First-principles data

## a parallel bilayer of BN with its upper layer shifted 5/12 of the cell's long diagonal from Ab Ab stacking, at -2% biaxial strain, sites lettered from the bottom, anions in capitals, Ab Bc is at 1/3
r²SCAN+rVV10 results
remark: not checked against measurements
energy relative to Ab Bc stacking: 2.28 meV per unit cell
interlayer spacing between the facing atomic planes: 3.307 Å
electrostatic potential step (vacuum above minus below): 71.6 mV